At the rev-vdW-DF2//r2SCAN+rVV10 level, Si2Cl6 adsorbed on a full inhibitor layer of butanethiol (bound by BuSH → C4H9S* + ½ H2; 5.6 per nm²), less one molecule per cell, on clean TiN(100) surface (1.78 nm² cell) (remark: not checked against measurements; the reference layer relaxed to a lower form) shows a molecular adsorption energy (negative if bound) of -0.41 eV.